Lu3Ru2Pd (P4/mmm)
functional: DFT (r2SCAN)
interband ε2 (3 eV): 10
interband ε2 (5 eV): 11

La2NiAg2 (C2/m)
functional: DFT (r2SCAN)
interband ε2 (0.5 eV): 78
interband ε2 (0.75 eV): 50
interband ε2 (1 eV): 37
interband ε2 (1.25 eV): 26
interband ε2 (1.5 eV): 21
interband ε2 (2 eV): 16